Task: estimate the r2SCAN result for Cl<sub>6</sub>CsV [R-3, no. 148].
Answer: calculated energy band gap 1.2 eV

Q: What does PET-MAD-S 1.6 (machine-learned potential) give for LaN [P6<sub>3</sub>/mmc, no. 194]?
A: The E<sub>f</sub> is -1.4 eV/atom.
Measurements on LaN (Fm-3m) find a formation enthalpy of -71.5 kcal/mol (298 K).

Task: estimate the HSE06+D3(BJ) result for S<sub>4</sub>VZr [P2/m, no. 10].
Answer: largest local magnetic moment (spin contribution) 1.070 μB

Q: What does AM05 give for Sr2NbO4 [I4/mmm] (at 20 GPa)?
A: The DOS near E<sub>F</sub> (about ±0.2 eV) is 0.343 states/eV per atom.